Compound	Case	Theory	Remark	Reaction energy with the products still adsorbed, referenced to the separated reactants [eV]
clean Ru(0001)	reaction Hf(NEtMe)4 → Hf(NEtMe)3* + NEtMe* (Hf(NEtMe)4 = tetrakis(ethylmethylamido)hafnium) at a full inhibitor layer of ethanol (bound by EtOH → C2H5O* + ½ H2; 5.7 per nm²), 1.57 nm² cell	optB88-vdW//r²SCAN+rVV10	not checked against measurements; a product has no bond to the surface, and might desorb; includes a rearrangement of the surface; the inhibitors move aside, over an unknown barrier	-0.68